| compound | symmetry | functional | remark | ΔH_f [eV atom⁻¹] |
|---|---|---|---|---|
| Sc3Hf2Ti3N8 | C2/m | r²SCAN | - | -2.08 |
| Ta4RuRh3Ga2Al2 | Imm2 | HSE | - | -0.66 |
| Pt7Cu5 | P4mm | r2SCAN-L | doubtful: it includes the strain energy of another functional's geometry | -0.09 |
| Cu3Se2Cl2 | I2_13 | GGA-PBEsol | - | -0.17 |